First-principles data

AlNb (111) (Cmmm) / DFT (r2SCAN) / surface formation energy 1.9 J/m²
LuAlO3 (P63/mmc), (20-21) surface / DFT (r2SCAN) (remark: may be polar) / surface formation energy 1.3 J/m²
ZnRuThH2 (11-24) (P63/mmc) / DFT (PBEsol) / surface formation energy 1.2 J/m²
IrAl3Sc2Ba6O15 (0001) (P-6m2) / DFT (r2SCAN) / surface formation energy 1.2 J/m²
ZnCu2GeO4 (010) (Pc) / DFT (r2SCAN) / surface formation energy 0.7 J/m²
Zr4W3Mo3Re2 (C2/m), (201) surface / DFT (r2SCAN) / surface formation energy 3.1 J/m²
Mg3Si2 (201) (P4/mbm) / DFT (r2SCAN) / surface formation energy 0.8 J/m²
InHf3S6 (P-31m), (0001) surface / DFT (r2SCAN) / surface formation energy 0.1 J/m²